| Crystal | Space group | Method | Remark | Result |
|---|---|---|---|---|
| manganese hexafluorozirconate | #148 | r2SCAN+rVV10 | doubtful | harmonic mean of the directional hole effective masses 1.886 m_0 |
| magnesium lead sulfide MgPb4S5 | #71 | PBEsol | - | harmonic mean of the directional hole effective masses 0.279 m_0; G_Hill 30.17 GPa; Young's modulus (Voigt–Reuss–Hill average) 77.71 GPa; isotropic Poisson ratio (VRH) 0.288; longitudinal sound velocity v_l (polycrystalline) 3.815 km/s |